DFT results

## tetragonal MgCdTe2 (P-4m2)
r²SCAN+rVV10 results
minimum magnesium–tellurium bond distance d_min: 2.78 Å
minimum cadmium–tellurium bond distance d_min: 2.83 Å

## rhombohedral Ho2Zn17 (R-3m), (10-11) facet, outermost layer a half layer of Zn, subsurface 2 Zn
r²SCAN results
specific surface energy: 1.3 J m⁻²

## triclinic Ba2P2TeO9 (P-1), Te_Ba defect, 2i site, fractional coordinates 0.37, 0.81, 0.42, growth regime where this defect forms most readily
r²SCAN with HSE06 band edges results
E_f(q = +2, EF = E_VBM): -3.55 eV
E_f(q = +1, EF = E_VBM): -1.00 eV
E_f(q = 0, EF = E_VBM): 1.62 eV
E_f(q = -1, EF = E_VBM): 5.21 eV
E_f(q = -2, EF = E_VBM): 9.46 eV

## tetragonal Ni2MnGa (I4/mmm), (112) facet, outermost layer Ni2MnGa, subsurface Ni2MnGa
r²SCAN results
local magnetic moment of the topmost Ni atoms: 0.49 μ_B
local magnetic moment of the topmost Mn atoms: 3.94 μ_B